DFT results

harmonic transition-state theory on optB88-vdW//rev-vdW-DF2 run on the reaction Mo(N(CH3)2)4* → Mo(CH3NCH2)(N(CH3)2)3* + H* on Mo(321) precovered with 5.4 Al per nm², 1.67 nm² cell (remark: the same calculation in rev-vdW-DF2 missed its lab check on clean surfaces' barriers; may be too fast, as any rise to the separated fragments isn't counted) finished: log10 of the forward rate constant in s⁻¹ (200 °C) = 11.4, log10 of the forward rate constant in s⁻¹ (300 °C) = 11.7, log10 of the forward rate constant in s⁻¹ (400 °C) = 11.9, log10 of the reaction probability per collision from the gas (300 °C) = 0.0
harmonic transition-state theory on RPBE//rev-vdW-DF2 run on surface reaction CH₃CH₂OH* → CH₃CH₂O* + H* on the (111) face of rhodium at an initial methylcyclopentadienyl (MeCp) coverage of 1.9 nm⁻², cell cross-section 1.57 nm^2 (remark: the reactant is unbound in this method, so this means little) finished: log10 of the forward rate constant in s⁻¹ (200 °C) = 7.0, log10 of the forward rate constant in s⁻¹ (300 °C) = 7.9, log10 of the forward rate constant in s⁻¹ (400 °C) = 8.6
harmonic transition-state theory on RPBE//rev-vdW-DF2 run on loss of the cyclic CCHCHCHCH ligand from adsorbed Ru(cyclo-CCHCHCHCH) to the Ru(0001) surface, leaving Ru* (remark: an adsorbate's ring lies on the surface, and has nearly left its metal) finished: log10 of the forward rate constant in s⁻¹ (200 °C) = 5.0, log10 of the forward rate constant in s⁻¹ (300 °C) = 6.5, log10 of the forward rate constant in s⁻¹ (400 °C) = 7.5
harmonic transition-state theory on optB88-vdW//rev-vdW-DF2 run on the reaction Ir(CH2CHCHCH2)(Cp)* + O* → Ir(CH2CHCCH2)(Cp)* + OH* on Ir(211) (remark: the same calculation in rev-vdW-DF2 missed its lab check on barriers; the barrier may be far too high, as the path may not begin at the reactant's lowest pose) finished: log10 of the forward rate constant in s⁻¹ (200 °C, per site at unit coverages) = -4.8, log10 of the forward rate constant in s⁻¹ (300 °C, per site at unit coverages) = -1.8, log10 of the forward rate constant in s⁻¹ (400 °C, per site at unit coverages) = 0.4, log10 of the backward rate constant in s⁻¹ (300 °C, per site at unit coverages) = -10.0